crystal  space group  system  theory  remark  Hf-177 isotropic HFCC [MHz]  ¹⁷⁷Hf dipolar HFC A_dip (A∥ = A_iso + 2A_dip) [MHz]
monoclinic HfO2  P21/c  Na on Hf's site, charge -2, spin 1/2, about C1 symmetry, nucleus: Hf with 7 O at 1.94 to 2.28 Å, 2.1 Å from the atom with the most spin  PBEsol on HSE06 geometries  this charge is never the stable one; the isotropic part lacks core polarization  -15.9  1.82